First-principles data

r²SCAN run on interstitial hydrogen near the interface of SiO2 on (001) Si under a biaxial tension of 1.5%, 1.2 Å inside a-SiO2 from interface 1, coordinated by 1 Si (q = +1) or 1 H (q = -1) (remark: one site in one model; shallow levels aren't counted; includes a wider rearrangement of the stack) finished: stable charge state throughout the Si band gap = 1 e